First-principles data

Calculations on SrFeTeO6 in C2 with r2SCAN+U yield a mean Bader basin volume (Sr) of 17.7 Å³, a mean Bader basin volume (Fe) of 7.0 Å³, a mean Bader basin volume (Te) of 8.6 Å³ and a mean Bader basin volume (O) of 15.1 Å³.

Calculations on Cu$_{3}$AuZn$_{4}$ in P4/mmm with r2SCAN (remark: metallic, and in good metals electrons carry most of the heat) yield a bulk over shear modulus of 3.96, a longitudinal sound speed of 4.21 km/s, a transverse sound speed of 1.83 km/s, a mean sound speed of 2.07 km/s, a Debye temperature of 260 K and a minimum lattice thermal conductivity of 0.78 W/(m K).

Calculations on Hf$_{2}$RhAu in C2/m with r2SCAN yield a unscreened plasma energy of free electrons of 3.05 eV, a least unscreened plasma energy over polarisations of 2.20 eV, a lowest plasmon of 13.12 eV, a plasmonic quality −ε1/ε2 at 633 nm of 0.20, a sunlight absorbed by an opaque piece of 43 % and a daylight through a 10 nm film of 30 %.

Calculations on Mg$_{14}$FeVO$_{16}$ in P4/mmm with r2SCAN+U yield a nearest neighbours (Mg–O) of 2.07 Å, a nearest neighbours (Fe–O) of 2.11 Å and a nearest neighbours (V–O) of 2.11 Å.